First-principles data

crystal, symmetry, system, method, remark, result
Al₂GaN₄Sc, P3m1, -, PBEsol, -, "lowest optical phonon frequency at Γ (imaginary shown as negative) 112.1 cm-1; ε∞ (isotropic average) 5.588; lattice thermal conductivity (κxx + κyy + κzz)/3 at 300 K 68.16 W/mK; phonon thermal conductivity perpendicular to the c-axis at 300 K 86.95 W/mK; κL,c(300 K) 30.57 W/mK; mean κ_lat of the monoisotopic crystal at T = 300 K 69.65 W/mK"
K₂S₂Te, Cmc2₁, with the lattice vectors of Rb₂TeS₂, HSE06, -, calculated band gap 1.91 eV
InMnNO, Pmc2₁, -, PBEsol, not the ground state, density of states within about 0.2 eV of the Fermi energy 0.177 states/eV per atom; spin polarisation of the electronic states near the Fermi level 55.79 %; maximum local spin moment 3.877 μB
As₂AuCoPd₂, P4̄m2, -, PBEsol+SOC, -, magnetic moment per atom 0.23 Bohr magnetons per atom
CaTiIr2, P4/mmm, -, MS2, -, density of states within about 0.2 eV of the Fermi energy 0.394 states/eV per atom
GaIn₃P₂Sb₂, Cm, under 2 GPa pressure, HSE06, -, calculated band gap 0.48 eV
S₂Sc₂Se, Immm, -, optB88-vdW, doubtful, hole effective mass (harmonic mean over directions) 0.340 m0
AgAuSn, F-43m, -, HSE06, without LO-TO splitting, highest Γ-point phonon frequency 133 cm-1